According to HSE, PuOF [P4/nmm, tetragonal] (remark: doubtful) has a calculated E_gap of 1.9 eV.
At the HSE level, a (100)-oriented surface of SrPdNiAl5 [Imm2, orthorhombic] (slab thickness = 10.1 Å) shows a calculated E_gap of 0.0 eV.
At the HSE06+D3 level, an atomically thin sheet of RhSbSe4 [C2/m, monoclinic] (3-layer) shows a calculated E_gap of 1.2 eV.
According to r²SCAN+SOC, a (100)-oriented surface of YRuSi [P4/nmm, tetragonal] (slab thickness = 10.4 Å) has a calculated E_gap of 0.0 eV.
According to r²SCAN, LiNbO3-type ZnSnO3 has a calculated E_gap of 2.0 eV. In the lab, it shows a band gap of 3.4 eV.
At the GGA-PBEsol level, pyrite-type MgTe2 [Pa-3, cubic] shows a calculated E_gap of 1.0 eV.
According to r²SCAN, a (10-10)-oriented surface of Hf3C2N [P-3m1, trigonal] (slab thickness = 5.6 Å) has a calculated E_gap of 0.0 eV.
At the HSE level, a (100)-oriented surface of ScZr2Au6 [C2/m, monoclinic] (slab thickness = 8.6 Å) shows a calculated E_gap of 0.0 eV.
At the HSE level, Ta2Ti3Pt3 [Cmmm] shows a calculated E_gap of 0.0 eV.
According to GGA-PBEsol, a (110)-oriented surface of Sc2PdAg [P4/mmm, tetragonal] (slab thickness = 14.1 Å) has a calculated E_gap of 0.0 eV.
At the r²SCAN level, Rh3Ga2Al2 [R-3m] shows a calculated E_gap of 0.0 eV.
At the GGA-PBEsol level, Y2MnAsO8 [I-4m2, tetragonal] shows a calculated E_gap of 0.8 eV.